{"formula": "LiCuAs3P", "sg": "P21", "xc": "r2SCAN+rVV10", "volumetric mass density [g/cm3]": 4.75, "formation energy with respect to competing phases [meV per atom]": 50, "atomization energy per atom [eV atom⁻¹]": 3.28}
{"formula": "ordered KGeTa0.25Nb0.75O5", "sg": "P21", "xc": "r2SCAN meta-GGA", "volumetric mass density [g/cm3]": 4.09, "formation energy with respect to competing phases [meV per atom]": 1, "atomization energy per atom [eV atom⁻¹]": 5.66}
{"formula": "InGaSe2S", "sg": "Cmc21", "xc": "rev-vdW-DF2", "volumetric mass density [g/cm3]": 5.02, "formation energy with respect to competing phases [meV per atom]": 6}
{"formula": "Al4Si", "sg": "R-3m", "xc": "r2SCAN meta-GGA", "volumetric mass density [g/cm3]": 2.93, "formation energy with respect to competing phases [meV per atom]": 128, "atomization energy per atom [eV atom⁻¹]": 3.69, "electronic DOS g(EF) [per eV per atom]": 0.37}